Calculated properties

| compound | symmetry | case | theory | remark | density of states N(E) averaged over approximately E_F ± 0.4 eV [states/eV per atom] |
|---|---|---|---|---|---|
| Ba₆Ga₅O | R3̄c | Vac_Ga× (4-fold site), 24-atom cell | DFT-PBEsol | doubtful: the average over energy may be far from the value at the Fermi level itself, and can even change the other way | 0.619 |